DFT results

With LDA, we obtain for monoclinic HfTa2Pt2S10 (C2/m, monoclinic) a mean density of states in a window of roughly ±0.4 eV centred on EF of 0.267 states/eV per atom. With r²SCAN, we obtain for Sb3Te4 (P63/m) a mean density of states in a window of roughly ±0.4 eV centred on EF of 0.506 states/eV per atom.